Simulation summary

Task: estimate the r²SCAN on r²SCAN+rVV10 geometries result for a freestanding (-111)-oriented monoclinic Hf0.5Zr0.5O2 (P21/c) thin film with a thickness of 6 cation layers (Hf and Zr in alternate planes, with 2 H2O taken up on each face, doped with 1 Sr for Hf and 1 O vacancy per 44 Å² cell, dopants in the outermost cation layer at the face with the higher vacuum level before doping) (remark: not checked against measurements; sensitive to the arrangement of H).
Answer: doping-induced shift in the vacuum-level offset (high-E_vac side minus low-E_vac side, as assigned before doping) -0.77 eV